First-principles data

ordered Ga₀.₅Al₀.₅N (P3m1)
functional: DFT-PBEsol
energy difference ΔE with respect to the Pmc21 phase: 3.82 meV/atom

NiAs-type MoN
functional: PBE+D3(BJ)
E_f: -0.5 eV/atom
lab value: MoN (phase not stated): formation enthalpy -70 kJ/mol, or -0.363 eV/atom